Calculated properties

Ti2TaNbRu4 (R-3m), W substituting for Nb, 1 in 4
functional: DFT (PBEsol)
substitution energy: 1.14 eV

SnGe2Sb2Te6 (Cm, #8), point defect Ga_{Ge} (site 1 of 2), 1 out of 6
functional: r2SCAN+rVV10
substitution energy: -0.40 eV

Al4P3As (Amm2, #38), point defect Pb_{Al} (next to 1 As and 3 P), 1 out of 16
functional: DFT (PBE)
remark: doubtful: it includes the strain energy of another functional's geometry
substitution energy: 2.43 eV

Mn2TiSnO6 (R3), Sc substituting for Ti, 1 in 4
functional: r2SCAN meta-GGA
remark: doubtful: it includes the strain energy of another functional's geometry
substitution energy: -0.12 eV

Sc2YN3 (P-3m1, #164), point defect Ge_{N} (next to 3 Sc and 3 Y), 1 out of 12
functional: SevenNet-0 (machine-learned potential)
substitution energy: 5.58 eV

Mg (Fm-3m), Au substituting for Mg, 1 in 27
functional: DFT (PBEsol)
substitution energy: -1.03 eV

B2 RhFe (Pm-3m, #221), point defect Au_{Rh}, 1 out of 16
functional: SevenNet-0 (machine-learned potential)
substitution energy: 0.84 eV

Ge-IV, point defect C_{Ge}, 1 out of 32
functional: DFT-LDA
substitution energy: 2.18 eV

HfZrSi2O8 (I-4), Ge substituting for Si (site 1 of 2), 1 in 4
functional: MACE-MPA-0 (machine-learned potential)
substitution energy: 3.15 eV

tetragonal gamma-AlLiO2, point defect Co_{Al}, 1 out of 8
functional: r2SCAN meta-GGA
substitution energy: 5.89 eV

TiNbAl6 (P4/mmm), Cd substituting for Al (next to 8 Al and 4 Nb), 1 in 24
functional: r2SCAN meta-GGA
substitution energy: 1.56 eV

NiSi2 (Immm), In substituting for Si, under +2% of biaxial strain in the (110) plane, 1 in 16
functional: PET-OMAD-S (machine-learned potential)
substitution energy: 0.85 eV

NiCo2Si6 (P-3m1, #164), point defect Ga_{Si} (next to 4 Co), 1 out of 24
functional: DFT (PBE)
remark: doubtful
substitution energy: 0.68 eV

ScYO3 (R32, #155), point defect Cl_{O} (site 1 of 2), 1 out of 18
functional: DFT-LDA
remark: doubtful: it includes the strain energy of another functional's geometry
substitution energy: 4.18 eV

wurtzite BN, point defect P_{N}, 1 out of 24
functional: DFT (PBEsol)
substitution energy: 6.68 eV

NiPtHf2Ge2 (P-4m2, #115), point defect Au_{Ni}, 1 out of 4
functional: DFT (PBE)
substitution energy: 1.23 eV